{"formula": "ZnSnO₃ (zinc tin trioxide)", "sg": "No. 161", "case": "(0001) in-plane biaxial strain of +1%", "xc": "PET-OMAD-S (machine-learned potential)", "volume [Å³/atom]": 11}